## F8 Ga2 Sn1 (P-3m1, no. 164)
r2SCAN meta-GGA results
remark: has imaginary modes
phonon ω_min (imaginary modes negative): -61 1/cm
phonon cut-off frequency ν_max: 667 1/cm
frequency of the highest longitudinal optical (LO) mode at the Γ point: 659 1/cm